unsupported (001) nanosheet comprising 2 cationic layers of m-Hf<sub>0.5</sub>Zr<sub>0.5</sub>O<sub>2</sub> (P21/c), Hf/Zr/Hf/Zr plane sequence, 2 O replaced per side per 27 Å² cell, with 2 F for every O removed
functional: PBEsol on r2SCAN+rVV10 geometries
remark: not checked against measurements
surface energy σ (mean of both faces, relative to the crystal and free HF and H2O at 0 K): -0.92 J m-2
energy measured from bulk monoclinic (P21/c) and reservoirs of free HF and H<sub>2</sub>O at 0 K: -760.6 meV per cation
parent bulk phase energy with the monoclinic (P21/c) bulk set to zero: 0.1 meV per cation
ΔE<sub>rxn</sub> per O exchanged for 2 F (clean-slab reference, HF consumed, H<sub>2</sub>O formed, negative if favored): -2.264 eV
size of the vacuum-level shift from one face to the other: 0.11 eV

the gas-phase reaction Sn(tBu)(NMe2)3 + HF → SnF(NMe2)3 + isobutane
functional: PBE0-D3(BJ)
size of the imaginary frequency along the reaction coordinate at the transition state: 1129 1/cm
F···H separation in the TS structure for the bond undergoing scission: 1.179 angstrom
Sn···C separation in the TS structure for the bond undergoing scission: 2.485 angstrom
length of the incipient C-H bond at the first-order saddle point: 1.404 angstrom
length of the incipient Sn-F bond at the first-order saddle point: 2.304 angstrom

C interstitial at the coincidence-lattice interface between NiAl(110) and Ru(0001), areal solute density 1/0.93 nm⁻², commensurate 8:15 surface cells, θ = 30°, ε(Ru) = -0.2%, -2.2%
functional: DFT-r2SCAN
remark: not checked against measurements; an idealized interface, with no sites tried inside the Ru
ground-state-site segregation energy from an interstitial site in bulk NiAl (negative if energetically favourable): -2.37 eV

wurtzite-type GaN with scandium on 50% of the cation sites, segregated to every second (0001) plane, free of stress, Ga<sub>24</sub>Sc<sub>24</sub>N<sub>48</sub> per cell, coherent 180° polarization switching through the hexagonal layered form
functional: DFT-PBEsol
remark: the same calculation in r2SCAN+rVV10 missed its lab check; real films switch at far lower fields
theoretical intrinsic coercivity from the steepest slope of the polarization-reversal path, forward: 12.8 MV/cm
ideal coercive field from the steepest point of the switching energy profile, backward: 12.9 MV/cm

monoclinic HfO<sub>2</sub>, O self-interstitial neighboring the O self-interstitial (O<sub>i</sub>–O<sub>i</sub>), charge -1, spin 1/2, about C1 symmetry, nucleus: Hf with 8 O at 2.05 to 2.33 Å, 2.16 Å from the atom with the most spin
functional: PBEsol on HSE06 geometries
remark: this charge is never the stable one
net spin within the atom's Voronoi cell: -0.009 electrons

junction of (001)-oriented rock-salt TiN with (111)-oriented face-centered cubic aluminum, ordered bottom → top, 10:12 lateral supercell, strained ≤3%, close-packed directions in parallel
functional: LAK + Landauer transport
remark: the same calculation in r2SCAN missed its lab check on sharp joins of pure metals; an idealized interface
specific resistance: 1.08 fΩ m²
average interface reflection coefficient for electrons coming from the TiN below: 53.6 %
mean probability of electron backscattering into the upper Al for incidence from that side: 60.1 %
area-normalised Landauer conductance, G/A: 0.5267 ×10¹⁵ S/m²

organosilicate glass (SiCOH) with CH2 as a quarter of its bridges (modelled as Si32C16O48H32), one HCl molecule, at one cell's bottleneck, centred 2.03 Å from the nearest atom of the undisturbed glass, closest contact H to O 1.89 Å, at the transition state
functional: r2SCAN+rVV10
remark: the glass is a bond-switching model; what the saddle joins is unconfirmed; the barrier is only a lower bound for its path
total Bader charge of the molecule: -0.02 e
bond length r of the molecule: 1.294 angstrom
maximum host-atom displacement: 0.62 angstrom
distortion energy of the glass matrix: 0.18 eV

W(110) with 0.9 Br per nm² on its terrace, etch step *WBr2 + *Br → WBr3(g) (the W is an adatom, and takes Br from the terrace), 1.13 nm² cell
functional: transition-state theory on RPBE//r2SCAN+rVV10
remark: not checked against measurements; the products lie above the transition state
decimal logarithm of the rate constant for surmounting the barrier (s⁻¹) at T = 25 °C: -8.6
decimal logarithm of the rate constant for surmounting the barrier (s⁻¹) at T = 250 °C: 0.5
decimal logarithm of the rate constant for surmounting the barrier (s⁻¹) at T = 600 °C: 5.3

H-transfer step from adsorbed CH<sub>3</sub>CNHCH to the Ru(0001) surface, CH<sub>3</sub>CNHCH* → CH<sub>3</sub>CNHC* + H*
functional: harmonic transition-state theory on r2SCAN+rVV10//rev-vdW-DF2
remark: the same calculation in rev-vdW-DF2 missed its lab check on barriers
decadic logarithm of the forward rate coefficient in s⁻¹ at 200 °C: 11.1
decadic logarithm of the forward rate coefficient in s⁻¹ at 300 °C: 11.4
decadic logarithm of the forward rate coefficient in s⁻¹ at 400 °C: 11.7
log10 of the reverse rate coefficient in s⁻¹ per surface site at 300 °C, for unit coverages of the reacting species: 6.7

AuCu3-type YIn<sub>3</sub> (#221)
functional: DFT-PBEsol
remark: not checked against measurements
squared Drude plasma energy: 41.5 eV²

OH-terminated amorphous SiO<sub>2</sub> (4.1 OH nm⁻²), I atom (in HfI2; bonded to Hf; one of 2 alike) of the adsorbed product of the step O-H* + O-HfI3* → (O)2HfI2* + HI (earlier: HfI4 binds at O-H and loses I as HI), surface coverage 0.69 nm⁻²
functional: HSE06 ΔSCF on r2SCAN+rVV10 geometries
remark: its lab check passed, but had no case like this; one small patch, and a learned potential made the glass; the surface is metastable, as it has a lower form; the product may have lower forms
I 3d5/2 core-electron binding energy (CEBE) from the adsorbate-free substrate's vacuum level on a scale anchored to one measured line: 625.89 eV

perovskite SrTiO3 with 1 La for Sr and 1 Al for Ti in 4 formula units, lowest arrangement found, (001) film clamped to the lattice of SrVO3, space group P2, pseudocubic axes a ≤ b, single domain at 0 K and fixed strain
functional: r2SCAN+rVV10 with PBEsol's Born charges and ε∞
remark: this method missed its lab check; for one orientation of the dopants; omits the quantum motion that keeps real SrTiO3 non-polar
directionally averaged static relative permittivity ε<sub>r</sub>: 83.4
out-of-plane static dielectric constant: 71.0
static k-value in the a direction: 66.1
static dielectric constant along b: 113
static dielectric constant along c: 71.0